First-principles data

At the DFT (r2SCAN) level, the (110) surface of chalcopyrite GaAlAs2 (I-42d) (6.0 Å film) shows a conduction band minimum below the vacuum level of 4.85 eV.
According to DFT (r2SCAN), the (010) BiSnCuSe<sub>3</sub> surface (P2<sub>1</sub>/m) (8.1 Å film) has a conduction band minimum below the vacuum level of 4.35 eV.